Calculated properties

MoI4/Si2Cl6/H2 thermal ALD of MoSi2 (dosed in that order) on Si-terminated t-MoSi2(112) (t = tetragonal), doses: 10 Pa for 2 s then 100 Pa for 10 s then 100 Pa for 10 s, with 5 s purges; a mean-field microkinetic model on rev-vdW-DF2 (worse than guessing on published processes) (remark: this model missed its lab check; growth from the precursor alone may be false; no growth of MoSi2, with solid MoI2 favoured; that may be false, as this functional puts deposition too far uphill); net Mo growth per cycle (100 °C): 0.011 atoms/nm²; net Si growth per cycle (100 °C): -0.011 atoms/nm²